Calculated properties

[RPBE on r2SCAN geometries] B on Ta's site in amorphous Cu50Ta50, mean over sites (remark: not checked against measurements; a learned potential made the glass; some hops don't start from their lowest state; some hops differ from the host atom's; only 1 site gave a value; sites were chosen for an easy hop of the host's atom): solute–vacancy binding energy for an adjacent Ta vacancy (positive = attraction) = -0.55 eV